Calculated properties

At the DFT (r2SCAN) level, Y3IrTe2 (C2/m) shows an elastic shear modulus of 31 GPa and a Young's modulus of 80 GPa.
At the DFT (LDA) level, L12 Pt3Sn (Pm-3m) shows an elastic shear modulus of 69 GPa and a Young's modulus of 190 GPa.
At the r²SCAN+rVV10 level, tetragonal Ca2InThTe4 (I4/mmm) shows an elastic shear modulus of 23 GPa and a Young's modulus of 60 GPa.
At the r²SCAN+rVV10 level, Ag2CdSnSe4 (Pc) shows an elastic shear modulus of 11 GPa and a Young's modulus of 32 GPa.
At the DFT (r2SCAN) level, keithconnite (Pd20Te7) shows an elastic shear modulus of 23 GPa and a Young's modulus of 65 GPa.
According to r²SCAN+rVV10, monoclinic CdZn2Be2S5 (P2_1) has an elastic shear modulus of 39 GPa and a Young's modulus of 102 GPa.
At the DFT (r2SCAN) level, GeIrO4 (Pmma) shows an elastic shear modulus of 116 GPa and a Young's modulus of 306 GPa.
According to DFT-PBEsol, YCoGa (Pnma) has an elastic shear modulus of 47 GPa and a Young's modulus of 123 GPa.
According to DFT (r2SCAN), tetragonal IrPt3Si2 (P-4m2) has an elastic shear modulus of 93 GPa and a Young's modulus of 248 GPa.
At the DFT (r2SCAN) level, Sr3Ru2O9 (R-3m) shows an elastic shear modulus of 56 GPa and a Young's modulus of 146 GPa.
According to DFT (r2SCAN), tetragonal TiTa3Ni12 (P4/mmm) has an elastic shear modulus of 103 GPa and a Young's modulus of 270 GPa.
At the r²SCAN+rVV10 level, hexagonal Li2CaOS (P6_3/mmc) shows an elastic shear modulus of 39 GPa and a Young's modulus of 97 GPa.
According to DFT (r2SCAN), tetragonal MgTiVO4 (P4_122) has an elastic shear modulus of 63 GPa and a Young's modulus of 167 GPa.
According to DFT (r2SCAN), monoclinic GaTeI (P2_1/c) has an elastic shear modulus of 7 GPa and a Young's modulus of 18 GPa.
At the r²SCAN+U level, TlV15F48 (P-1) shows an elastic shear modulus of 34 GPa and a Young's modulus of 75 GPa.
According to r²SCAN+rVV10, monoclinic NbW2Se2S3Cl (Pm) has an elastic shear modulus of 36 GPa and a Young's modulus of 88 GPa.